DFT results

formula; case; method; R(Al-C) in the transition-state geometry, bond broken [angstrom]; minimum possible magnitude of the imaginary frequency at the saddle point [cm⁻¹]
Co(0001) surface, no adsorbates or surface termination groups; "reaction AlMe* → Al* + Me* (further dissociation; following AlMe3 → AlMe2* + Me* and then AlMe2* → AlMe* + Me*; the grafted Al is bonded to three Co of the surface), 0.84 nm² surface cell"; r2SCAN+rVV10; 2.33; 126